DFT results

hybrid DFT (HSE06) gives the H interstitial near the SiO₂/4H-SiC(1-100) interface (0.9 Å inside a-SiO₂ from interface 1, O coordination number 1 (q = +1) and 1 (q = -1)) (remark: one site in one model; the H stays a proton, with its electrons on the stack's own atoms; this method missed its lab check) a transition level above valence band of 4H-SiC (+1/-1) of 1.69 eV, a transition level below conduction band of 4H-SiC (+1/-1) of 1.45 eV, a transition level above valence band of amorphous SiO2 (+1/-1) of 3.86 eV and a transition level below conduction band of amorphous SiO2 (+1/-1) of 3.62 eV.